Computed values

crystal  symmetry  method  heat of formation [eV/atom]  experiment
BaY2(TeO3)4  P-1  r²SCANh  -2.11  -
Ga₄GeO₇  Pmn2₁  r2SCAN  -1.82  -
Ni₂FeO₅B  Pbam  r²SCAN+U  -1.80  -
Cu2HgSnTe3Se  Cm  r²SCAN+rVV10  -0.20  -
Zn₇Cu  Fm3̄m  r2SCAN  0.01  -
1T-titanium disulfide  -  rev-vdW-DF2  -1.40  formation enthalpy -407.1 kJ/mol (hexagonal, 298 K)
dibarium nitride  R3̄m  r²SCAN+rVV10  -0.64  -
Li4ReO5  I4/m  r2SCAN  -2.08  -